InTi3B4 [P-6m2, hexagonal]
functional: GGA-PBE
bulk modulus B_0: 174 GPa

CrZrF6 [P-1]
functional: r2SCAN+U
bulk modulus B_0: 8 GPa

AlRe2Ta [Fm-3m, cubic]
functional: r²SCAN
bulk modulus B_0: 263 GPa

In2ZnPd3Zr2 [P-4m2, tetragonal]
functional: r²SCAN
bulk modulus B_0: 138 GPa

TaGdGe [P4/nmm, tetragonal]
functional: r²SCAN
bulk modulus B_0: 108 GPa

Cu2AgNa3O6 [C2/m, monoclinic]
functional: r2SCAN+rVV10
bulk modulus B_0: 75 GPa

GaNiMg2 [F-43m, cubic]
functional: r²SCAN
bulk modulus B_0: 82 GPa

LaFe2Si3 [Cmcm]
functional: r²SCAN
bulk modulus B_0: 125 GPa

SnAgMg [F-43m, cubic]
functional: GGA-PBE
bulk modulus B_0: 56 GPa

ordered Rb0.5Na0.5SiH3 [Cm, monoclinic]
functional: r²SCAN
bulk modulus B_0: 11 GPa

ScGdSi2 [Pmmn, orthorhombic]
functional: GGA-PBE
bulk modulus B_0: 90 GPa

LaTe2 [P4/nmm, tetragonal]
functional: r²SCAN
bulk modulus B_0: 56 GPa

2H-LiNbS2 [P63/mmc]
functional: r²SCAN
bulk modulus B_0: 86 GPa

Cu2Gd [Imma, orthorhombic]
functional: r²SCAN
bulk modulus B_0: 84 GPa

Sn3RbAs3 [Cmc2_1, orthorhombic]
functional: r²SCAN
bulk modulus B_0: 19 GPa

ScRuRhSb [P4/nmm]
functional: r²SCAN
bulk modulus B_0: 184 GPa

EuReMnB6 [Imm2]
functional: GGA-PBE
bulk modulus B_0: 223 GPa

Pt2ReW [Cmcm, orthorhombic]
functional: r²SCAN
bulk modulus B_0: 335 GPa

CoB [Cmcm]
functional: r²SCAN
bulk modulus B_0: 318 GPa

marcasite LiO2 [Pnnm]
functional: r2SCAN+rVV10
bulk modulus B_0: 58 GPa

ordered Mg0.5Zn0.5Ni2P [Pm, monoclinic]
functional: r²SCAN
bulk modulus B_0: 130 GPa

CuHfMg [P4/nmm, tetragonal]
functional: GGA-PBE
bulk modulus B_0: 74 GPa

Mg2CeC2 [P-3m1, trigonal]
functional: r²SCAN
bulk modulus B_0: 114 GPa

ReTaO6 [C2/m, monoclinic]
functional: r2SCAN+rVV10
bulk modulus B_0: 42 GPa